Formula & Space group & Method & Result & experimental value \\
\hline
rhombohedral La₂CoFeO₆ & R-3, #148 & HSE06 & calculated least direct gap 3.50 eV & - \\
AcScMoO6 & P312 & HSE06 & calculated least direct gap 3.87 eV; calculated band gap with spin-orbit coupling 3.81 eV; calculated least direct gap with spin-orbit coupling 3.81 eV & - \\
monoclinic BaCu₂MnBr₈ & C2/m, #12 & HSE06 & calculated least direct gap 1.09 eV & - \\
triclinic Li₂CuPuCl₈ & P-1, #2 & r2SCAN+U+rVV10 & calculated least direct gap 1.22 eV; calculated band gap with spin-orbit coupling 1.14 eV & - \\
monoclinic K₂CoPd₂O₆ & C2/m, #12 & HSE06 & calculated least direct gap 2.25 eV & - \\
monoclinic C₉H₁₈ClNO₂ & P2₁, #4 & r2SCAN+rVV10 & calculated least direct gap 5.55 eV & - \\
KAuUSe3 & Cmcm & HSE06 & calculated least direct gap 1.94 eV & - \\
C16H12BrN & C2 & HSE06 & calculated least direct gap 4.78 eV; calculated band gap with spin-orbit coupling 4.73 eV & - \\
orthorhombic Rb₂H₂Cl₃F & Fmm2, #42 & HSE06 & calculated least direct gap 6.16 eV; calculated band gap with spin-orbit coupling 6.16 eV & - \\
LiPuCl5 & C2/c & HSE06 & calculated least direct gap 2.63 eV & - \\
rhombohedral MgBr₂ & R-3m, #166 & HSE06 & calculated least direct gap 5.60 eV; calculated band gap with spin-orbit coupling 5.45 eV; calculated least direct gap with spin-orbit coupling 5.45 eV & MgBr2 (P-3m1): band gap = 8.2 eV \\
orthorhombic RbGdBeS₃ & Cmcm, #63 & HSE06 & calculated least direct gap 3.61 eV & - \\